Simulation summary

crystal	space group	case	method	energy relative to the unstrained cell [meV/atom]	mean in-plane stress, positive in tension [GPa]
TaMoN	P4/nmm, #129	-1.5% isotropic strain within the (110) plane	MACE-MPA-0 (machine-learned potential)	8.874	-8.025
K$_4$ZnP$_2$	R$\bar{3}$m, #166	(0001) plane strained biaxially by +1%, remaining dimensions unchanged	GGA-PBEsol	0.890	0.419